Computed values

PdIr4La7 in Cm, no. 8 was studied in DFT-r2SCAN, where its mean La Bader volume equals 24.6 Å3, its mean Ir Bader volume equals 34.0 Å3 and its mean Pd Bader volume equals 31.8 Å3.

Within r2SCAN+rVV10, Cs2Pb3Br8 in C2/m (remark: elastically unstable) is found to have an elastic stiffness constant C46 of 0.0 GPa.

Within DFT-r2SCAN, ZnZr4P in P4/mcc, no. 124 is found to have a ρλ along the worst axis of 18.0 ×10⁻¹⁶ Ω m².

Within DFT-r2SCAN, ZnAgPdLa in R3m, no. 160 is found to have a PDOS(EF) of lanthanum 5d orbitals per eV per atom of La of 0.93, a PDOS(EF) of lanthanum 4f orbitals per eV per atom of La of 0.11, a PDOS(EF) of palladium 4d orbitals per eV per atom of Pd of 0.15, a PDOS(EF) of silver 4d orbitals per eV per atom of Ag of 0.040 and a PDOS(EF) of zinc 3d orbitals per eV per atom of Zn of 0.008.